MACE-MPA-0 (machine-learned potential) run on ScZrIr2 [P4/mmm] (remark: doubtful: it relaxed to a cell whose proportions differ from the given one's by over 8%) finished: bulk modulus K = 160 GPa